Calculated properties

Within DFT-PBEsol, UCd in P4/mmm, #123 is found to have a magnetic moment of 0.8 μB/atom.

Ni2Cu3 in Immm, #71 (+2% biaxial (100) strain at constant perpendicular cell length) was studied in DFT-HSE06, where its magnetic moment equals 0.4 μB/atom.

Within DFT-HSE06, K2MoOCl5 in I4mm, #107 is found to have a magnetic moment of 0.1 μB/atom.

Within LAK, CaFeIrGe2 in I-4m2, #119 (under biaxial strain of +1.5% in the (100) plane) is found to have a magnetic moment of 0.6 μB/atom.

Within DFT-r2SCAN, Zr4MnPdP2 in Pm is found to have a magnetic moment of 0.3 μB/atom.

Within DFT (LDA), K2LiCrH6 in P-3m1, #164 is found to have a magnetic moment of 0.3 μB/atom.

Within GAM, PdFe2B in Cmcm, #63 is found to have a magnetic moment of 1.3 μB/atom.

CrCo2Te4 in C2/m, #12 was studied in DFT-HSE06, where its magnetic moment equals 0.6 μB/atom.

Cs2NiRhS4 in P2/c, #13 (under uniaxial strain of -3% in the [010] direction) was studied in DFT-r2SCAN, where its magnetic moment equals 0.1 μB/atom.

Mn2C in I4/mcm, #140 was studied in DFT-PBEsol, where its magnetic moment equals 0.2 μB/atom.

Within DFT-PBEsol, BaMgMnO4 in I4mm, #107 (remark: doubtful: it relaxed to a cell whose proportions differ from the given one's by over 8%) is found to have a magnetic moment of 0.0 μB/atom.

Within DFT-PBEsol, FeGaO4 in I4_1md, #109 is found to have a magnetic moment of 0.0 μB/atom.

MnSe in P6_3/mmc, #194 was studied in WC, where its magnetic moment equals 0.0 μB/atom.

Within DFT-HSE06, CoNiAg2 in P-6m2, #187 (remark: doubtful: the cell isn't fully relaxed) is found to have a magnetic moment of 0.7 μB/atom.

Within DFT-HSE06, GdHO2 in P2_1/m, #11 is found to have a magnetic moment of 1.8 μB/atom.

Within DFT-r2SCAN, Nb2Fe3Ni in R-3m, #166 (parallel magnetic moments) is found to have a magnetic moment of 0.6 μB/atom.

PuTl3 in Pm-3m, #221 (under biaxial strain of +4.5% in the (111) plane) was studied in TM, where its magnetic moment equals 0.0 μB/atom.

WCrPd6 in Pmm2 was studied in DFT-PBEsol, where its magnetic moment equals 0.0 μB/atom.

Fe4N3 in I4/mmm, #139 (alternating spin-up and spin-down (100) planes) was studied in rMS-RPBEl, where its magnetic moment equals 0.0 μB/atom.

Within rev-vdW-DF2, Pt2Re2Se5Te3 in P3m1, #156 (remark: doubtful: the run may have ended in a false, metastable or unconverged electronic or spin state) is found to have a magnetic moment of 0.0 μB/atom.

Pt3CoO4 in Cc was studied in PBE+U, where its magnetic moment equals 0.4 μB/atom.

Ba2SrFeO6 in Fm-3m was studied in revTPSS, where its magnetic moment equals 0.4 μB/atom.

Within DFT-PBEsol, MnCoNi2 in Pmmm, #47 (under biaxial strain of +1.5% in the (001) plane) is found to have a magnetic moment of 0.0 μB/atom.

La3CrReO9 in P-1, #2 was studied in PBE+U, where its magnetic moment equals 0.0 μB/atom.

FeMn in Pm-3m, #221 was studied in DFT (LDA) (remark: doubtful: the result may owe much to the strain of another method's geometry), where its magnetic moment equals 1.6 μB/atom.

Within TM, Ir5Co7 in P3m1, #156 (remark: not the ground state) is found to have a magnetic moment of 1.1 μB/atom.

MnPtNi2 in P4/mmm was studied in DFT-PBEsol, where its magnetic moment equals 1.1 μB/atom.

C8H5NiS5 in P2_1, #4 was studied in DFT (LDA), where its magnetic moment equals 0.0 μB/atom.

Fe2B in I4/mcm, #140 (+2.4% biaxial (001) strain at constant perpendicular cell length) was studied in r2SCAN+rVV10, where its magnetic moment equals 1.6 μB/atom. Measurements on unstrained Fe2B (I4/mcm) find a saturation moment per atom of 1.27 μB (extrapolated to 0 K).

U2Cu4Sb5 in I4/mmm, #139 was studied in DFT-r2SCAN, where its magnetic moment equals 0.4 μB/atom.

CoPt in Pnma, #62 was studied in DFT-PBEsol, where its magnetic moment equals 1.1 μB/atom. When CoPt (tetragonal, P4/mmm) is measured, the saturation moment per atom is 1.18 μB.

W3MoCu2Co10 in P4/mmm, #123 (at 7.5 GPa) was studied in DFT-PBEsol (remark: doubtful: a reported test of magnetic order or of stability may not show what is said of it), where its magnetic moment equals 0.1 μB/atom.